Calculated properties

Task: estimate the transition-state theory on ωB97M-V//r2SCAN+rVV10 result for the reaction F* + MoO2Cl2 → MoO2FCl2* (bound by one of its O in the place of that F) on amorphous HfO2 with 6.7 F per nm² (1.19 nm² cell, gas at 10 Pa) (remark: r2SCAN+rVV10 missed its lab check on sticking probabilities; a lower path may exist; includes a rearrangement of the surface; one patch of a glass that a learned potential made; the product can fall back, so it assumes a further step that takes 1 s; the slab has a lower form; with estimated vibrations).
Answer: log10 of the net turnover frequency in s⁻¹ at 150 °C, neglecting competing reactions -4.9, log10 of the net turnover frequency in s⁻¹ at 250 °C, neglecting competing reactions -5.5, log10 of the net turnover frequency in s⁻¹ at 350 °C, neglecting competing reactions -6.7 and log10 of the net turnover frequency in s⁻¹ at 450 °C, neglecting competing reactions -7.6